DFT results

compound & symmetry & method & result \\
\hline
NiIr$_{2}$Pt & Pmm2, #25 & DFT-r2SCAN & Ni 3d PDOS at E$_{F}$ (states/eV/Ni atom) 1.39; Ir 5d PDOS at E$_{F}$ (states/eV/Ir atom) 1.13; Pt 5d PDOS at E$_{F}$ (states/eV/Pt atom) 0.77 \\
beta-ZnP2 & P21/c & r2SCAN shifted to the HSE06 gap & calculated absorption onset energy minus bandgap 0.09 eV; direct absorption edge (α = 10 μm⁻¹) 3.13 eV; α at 589 nm (direct transitions only) 2.5 per μm; ideal PCE at 0.5 μm absorber thickness (direct transitions only) 27.6 % \\
NaCeO(AsO$_{4}$) & C2/c, #15 & r2SCAN shifted to the HSE06 gap & direct absorption edge (α = 1 μm⁻¹) 4.44 eV; calculated absorption onset energy minus bandgap 0.39 eV; direct absorption edge (α = 10 μm⁻¹) 4.79 eV; α at 589 nm (direct transitions only) 0.00 per μm; ideal PCE at 0.5 μm absorber thickness (direct transitions only) 0.0 % \\
Ni$_{3}$Pb$_{2}$Se$_{2}$ shandite & - & DFT-r2SCAN & absolute value of the spin moment μ$_{S}$ at the Ni site (SOC included) 0.00 Bohr magnetons; total spin moment M$_{spin}$ with spin–orbit coupling (SOC) 0.00 μB per formula unit \\